Calculated properties

[r2SCAN on HSE06 geometries] β-Ga₂O₃, nearest-neighbor Li_Ga–Ca_Ga pair, charge 0, spin 1/2, on the Ga site with 4 O at a mean 1.84 Å and the Ga site with 6 O at a mean 2.00 Å, about C1 symmetry, nucleus: Ca with 6 O at 2.15 to 2.44 Å, part of the defect, 2.43 Å from the atom with the most spin (remark: the isotropic part lacks core polarization): isotropic ⁴³Ca hyperfine coupling a = 1.19 MHz, anisotropic ⁴³Ca hyperfine constant b (A∥ = a + 2b) = -0.23 MHz
[HSE06 ΔSCF on r2SCAN+rVV10 geometries] HfO₂(001) (monoclinic, clean surface), surface Hf atom (bonded to 6 O, and to Cl of the adsorbate; 1.1 Å below the adsorbate-free surface's top heavy atom; one of 2 alike) beside intact adsorbed AlCl3, coverage 0.95 per nm² (remark: its lab check passed, but had no case like this; the surface is metastable, as it has a lower form; its calibration, in a metal, may not carry over; at best metastable, as a reacted form is lower; less sure for a transition metal in a compound): Hf 4f7/2 binding energy (referenced to the vacuum level of the adsorbate-free surface, calibrated to one measured line) = 22.34 eV
[PBEsol] Cu [Fm-3m], ordered alloy with P on 1 of 16 Cu sites, neutral Cu15P cell of symmetry Im-3m: mean a-axis lattice parameter in terms of the host cell = 3.568 angstrom
[r2SCAN+rVV10 on rescaled rev-vdW-DF2 geometries] Zn in place of one Ni atom 1.4 Å below the Al-terminated NiAl(100) surface (remark: the same calculation in rev-vdW-DF2 missed its lab check on pure metals; the clean slab may be magnetic): Zn-on-Ni substitutional formation energy E_form with chemical potentials from the elemental solids (Ni ferromagnetic) = 1.57 eV
[rev-vdW-DF2] bare Ag(111) surface, ordered monolayer of the carboxylic acid C12H25NO2 (R-COOH → RCOO* + ½ H2, R = 11-aminoundecyl), 3.97 molecules per nm², 2 per cell (remark: this kind of calculation missed its lab check; such tilts were far too large): average chain tilt angle with respect to the surface normal = 50 degrees
[binary-encounter-Bethe (BEB) theory on G0W0 levels//ωB97X-D3(BJ)] gaseous ZrCl2(NMe2), name: dichloro(dimethylamido)zirconium (remark: not checked against measurements): total ionisation cross section σ_ion for 50 eV electrons = 19.5 Å², total ionisation cross section σ_ion for 70 eV electrons = 20.3 Å², total ionisation cross section σ_ion for 100 eV electrons = 19.5 Å², total ionisation cross section σ_ion for 200 eV electrons = 15.2 Å², total ionisation cross section σ_ion for 500 eV electrons = 8.77 Å², total ionisation cross section σ_ion for 1000 eV electrons = 5.28 Å²
[rev-vdW-DF2] β-phase Si₃N₄ (0001) surface with areal densities of 6.0 NH₂/nm² and 6.0 NH/nm², band of the antisymmetric Ru-C stretch of C bonded to O and Ru (mixed with the skeletal bend at C bonded to three C and Ru; one mode per cell) at the reacting site after the step Ru(dmbd)(CO)3 → Ru(dmbd)(CO)2* + CO (dmbd = 2,3-dimethylbutadiene), 1.5 nm² cell (remark: not checked against measurements; the product may have lower forms; less sure, as it couples to atoms that were held): IR band intensity per simulation cell (electric field along the surface normal) = 0.4 km/mol
[r2SCAN] interstitial Ni in fluorinated silica glass (SiOF) containing 7% F, charge 0, mean over cells' lowest sites (remark: the glass is a bond-switching model): Bader charge of Ni = 0.15 e, M_tot = 0.0 μB
[HSE06] alpha-Al2O3 [R-3c], F on O's site next to Zr on Al's site, charge -1, spin 1/2, about C1 symmetry, nucleus: O with 3 Al at 1.81 to 1.98 Å and 1 Zr at 2.15 Å, 2.15 Å from the atom with the most spin: PAW-sphere p spin population of the atom = 0.017 electrons
[B3LYP-D4/C-PCM] intermediate in the aqueous cleavage of the Si-H bond of SiH(GeH3)2-H (a cluster model of SiGe) by NH2O⁻, 3 further explicit waters, etchant at 1 mol/L, associative path; at this point: adduct: Si–H_LG distance (LG: leaving group) = 1.498 angstrom, new-bond length d(Si–O) = 1.879 angstrom, angle between the newly formed bond and the leaving-group bond = 90 degrees
[HSE06] wurtzite InN, point defect Ag_In (remark: a further charge may be stable; this method missed its lab check): highest stable charge q = 2 e, lowest stable charge state = 0.00 e
[r2SCAN] interface between SiO₂ and Si(001) in model 3, Si dangling bond (backed by three Si, a centre of the Pb family) with As in place of the Si near the interface, 0.9 Å into the Si from interface 1 (remark: one site in one model; shallow levels aren't counted): charge state stable for all Fermi levels in the Si band gap = 0.00 e
[HSE06] wurtzite ZnO [P63mc], Cu on Zn's site next to Na on Zn's site, in its lowest form at each charge (remark: not checked against measurements): formation energy relative to the unstrained crystal at -1.5% hydrostatic volume strain, defect charge 0 = 59 meV, formation energy relative to the unstrained crystal at +1.5% hydrostatic volume strain, defect charge 0 = -62 meV, formation enthalpy change of the defect in charge state 0 with -2% equibiaxial strain in the (001) plane = 59 meV, formation enthalpy change of the defect in charge state 0 with +2% equibiaxial strain in the (001) plane = -137 meV, strain-induced shift in formation energy for the lowest-energy defect orientation, uniaxial stress along [100], -1% strain, q = 0 = -2 meV, strain-induced shift in formation energy for the lowest-energy defect orientation, uniaxial stress along [100], +1% strain, q = 0 = -28 meV
[RPBE on r2SCAN geometries] NbC [Fm3̄m, no. 225], point defect Re_Nb (remark: not checked against measurements; the ideal crystal is unstable in this method): solution energy of Re relative to bulk Re and bulk Nb = 2.64 eV
[ωB97X-D3(BJ)] transition state of the gas-phase ligand exchange TaH3Cp2 + Al(CH3)3 → TaH2(CH3)Cp2 + AlH(CH3)2, singlet path: modulus of the imaginary frequency ω‡ = 319 cm-1, additional inter-reactant Ta–Al bond distance = 3.23 angstrom, order of the additional tantalum-aluminum bond between the two reacting species from Mayer analysis = 0.23, Hirshfeld group charge Q of the atoms originating from the first reactant = 0.35 e
[rev-vdW-DF2] Mo(N(CH3)2)4 adsorbed on Si-terminated tetragonal MoSi2(112) (remark: some starts fell apart, so it may be short-lived): adsorption-induced change in zero-point energy = 0.21 eV, Bader charge on the adsorbate (net) = -0.61 e, ΔΦ_ads at an area of 1.65 nm² per adsorbate = -1.21 eV
[RPBE//rev-vdW-DF2] CH₂OH(ads) on C₆H₆-precovered Mo(321) with a C₆H₆ areal density of 1.2 × 10^14 cm⁻², 1.67 nm² cell (remark: the same calculation in rev-vdW-DF2 missed its lab check on clean surfaces): formation energy (gas-phase references: CH₄, H₂O, H₂) = 1.11 eV
[B3LYP-D4/C-PCM] Si(GeH₃)₃-GeH₃ cluster model of SiGe at the first transition state of silicon–germanium bond scission by NH₂O⁻ in water, 3 further explicit waters, etchant at 1 mol/L, associative path; at this point: Si-O forms: Si–Ge_LG distance (LG: leaving group) = 2.385 angstrom, modulus of the imaginary frequency ω_i = 76 cm-1, r(Si–O, forming) = 2.459 angstrom, angle between the incoming and leaving groups at the reaction center = 80 degrees
[HSE06 on r2SCAN geometries] amorphous indium-gallium oxide (1:2 In:Ga), O atom (bonded to 3 Ga; 3.52 Å from the defect) at an O vacancy holding one H (charge +1; as H on metal; the missing O was bonded to 1 In and 3 Ga; nearest metals Ga at 1.9 Å, Ga at 1.9 Å, Ga at 2.2 Å, In at 2.3 Å and Ga at 3.4 Å) (remark: such values missed their lab check; a learned potential made the glass; the sign means little, as η is near 1): ¹⁷O quadrupolar coupling constant C_Q = -3.51 MHz
[rev-vdW-DF2//r2SCAN+rVV10] AlMe2(OiPr) adsorbed on Si(111), with one CH3 on each top Si atom, coverage 0.87 per nm², intact (remark: not checked against measurements; counts from the monomer, though the vapour can be largely dimers): adsorption energy, negative when adsorption is favourable = -0.46 eV
[HSE06] wurtzite AlN, nearest-neighbor V_Al–Mg_Al pair, charge 0, spin 1, about Cs symmetry, nucleus: N with 2 Al at 1.85 Å and 1 Mg at 2.02 Å, 3.5 Å from the atom with the most spin (remark: the ground state is unsure; may be spin-contaminated): PAW-sphere p spin population of the atom = -0.491 electrons
[r2SCAN ΔSCF on r2SCAN+rVV10 geometries] low-cristobalite SiO₂ (101) facet terminated by single silanols at 4.9/nm², O atom (in C13H17O4Zr; bonded to C and Zr; accepting 2 H bonds from O) of the adsorbed product of the step O-Zr(MeCp)2(OMe)* + O3 → O-Zr(MeCp)(OMe)(MeCpO3)* (earlier: Zr(MeCp)2Me(OMe) binds at O-H and loses Me as CH4), coverage 0.61 per nm² (remark: not checked against measurements; the product may have lower forms): core-level O 1s binding-energy shift (relative to O bonded to C and Zr in gaseous Zr(MeCp)2Me(OMe)) = 1.39 eV, initial-state part of the O 1s shift (relative to O bonded to C and Zr in gaseous Zr(MeCp)2Me(OMe)) = 2.03 eV, final-state (screening) part of the O 1s shift (relative to O bonded to C and Zr in gaseous Zr(MeCp)2Me(OMe)) = -0.64 eV
[RPBE] Zr diffusion along the Σ11 (113)[1-10] symmetric tilt grain boundary in fcc Rh (remark: the same calculation in r2SCAN missed its lab check): E(substitutional Zr) − E(most stable Zr state there) = 0.00 eV, relative stability of the Zr_Rh–V_Rh pair (energy above the most stable Zr state there) = 0.77 eV
[r2SCAN] CoSi₂ [Fm3̄m, no. 225], point defect Sb_Si (remark: not checked against measurements): solution energy of Sb relative to bulk Sb and bulk Si = 1.73 eV
[LDA] parallel two-layer GaSe with the top layer sliding from BccB to CaaC over an AbbA bottom layer, under a vertical pressure of 4 GPa, sites lettered from the bottom, anions in capitals (remark: the same calculation in r2SCAN+rVV10 missed its lab check): domain wall width w_shear (FK model) = 2.25 nm
[r2SCAN] Si at the Cu(111)/Al-terminated wurtzite AlN(0001) coincidence interface, substituting on the most compressed Cu site, one solute atom per 0.72 nm², matched at 13:9 surface cells, rotated by 13.9°, AlN strained by -2.2% and -2.2% (remark: not checked against measurements; an idealized interface, with no sites tried inside the AlN): E_seg relative to a substitutional site in bulk Cu (negative if bound) = 0.05 eV
[HSE06] zinc blende GaAs, point defect Pd_Ga, charge -1, spin 1, about C3v symmetry, nucleus: Pd with 4 As at 2.44 to 2.46 Å, part of the defect and with the most spin (remark: transition-metal guests' couplings missed their lab check; the ground state is unsure; sensitive to the k-mesh; the orbital term is left out, and may be large): principal ¹⁰⁵Pd hyperfine coupling smallest in magnitude = 23.8 MHz, intermediate-magnitude principal value of the ¹⁰⁵Pd hyperfine tensor = 23.8 MHz, largest-magnitude eigenvalue of the ¹⁰⁵Pd hyperfine tensor A = 55.3 MHz, core-polarisation contribution to the isotropic ¹⁰⁵Pd hyperfine constant = 10.2 MHz
[HSE06] H_i close to the Si(001)–HfSiO₄ boundary, 4.1 Å into the amorphous HfSiO4 from interface 2, the lower (001) face of Si against HfSiO4, bonded to 1 O at charge +1, bonded to 1 Hf + 1 Si at charge -1 (remark: one site in one model; one charge is only metastable; includes a wider rearrangement of the stack; this method missed its lab check; includes rebonding): ΔQ between the relaxed geometries of charge states +1 and -1 = 36.4 amu^½ Å
[optB86b-vdW on r2SCAN geometries] Ni₂Al₃ [P3̄m1, no. 164], point defect Ag_Ni (remark: not checked against measurements): solution energy of Ag relative to bulk Ag and bulk Ni = 1.67 eV
[HSE06] wurtzite BeO [P6₃mc, no. 186], point defect Bi_Be, with the pure elements as reservoirs (remark: an unsure finite-size correction; not checked against measurements): formation energy at the VBM for charge state -5 = 53.13 eV
[r2SCAN + T-matrix and Boltzmann transport] 3C-SiC [F4̄3m, no. 216], point defect Y_Si, neutral, 1 unpaired electron, 1e20 defects/cm³ (remark: this method missed its lab check; leaves out scattering by the defect's spin or reorientation; may not be converged in the phonon mesh): lattice thermal conductivity at room temperature with a boundary scattering length of 20 nm = 29.7 W/(m K), lattice thermal conductivity at room temperature with a boundary scattering length of 100 nm = 62.8 W/(m K), lattice thermal conductivity at room temperature with a boundary scattering length of 1000 nm = 95.1 W/(m K)
[PBEsol] non-crystalline Ta₇₂N₁₈O₁₀, melt-quenched (remark: a learned potential made the glass): N(E_F) = 0.55 states/(eV atom)